When Na6(AsF6)F6 [P-1] is calculated with r2SCAN, the mean Bader effective charge Q$_B$ of Na is 0.90 e, the mean Bader effective charge Q$_B$ of As is 3.27 e and the mean Bader effective charge Q$_B$ of F is -0.72 e. When Cr1 Mo1 Te4 [P1] is calculated with r²SCAN+rVV10, the mean Bader effective charge Q$_B$ of Cr is 0.92 e, the mean Bader effective charge Q$_B$ of Mo is 0.75 e and the mean Bader effective charge Q$_B$ of Te is -0.42 e. When Co3 Hf2 [Cmce] is calculated with r2SCAN, the mean Bader effective charge Q$_B$ of Hf is 1.46 e and the mean Bader effective charge Q$_B$ of Co is -0.97 e. When ZrAu6Al [C2/m] is calculated with r2SCAN, the mean Bader effective charge Q$_B$ of Zr is 1.87 e, the mean Bader effective charge Q$_B$ of Au is -0.59 e and the mean Bader effective charge Q$_B$ of Al is 1.70 e.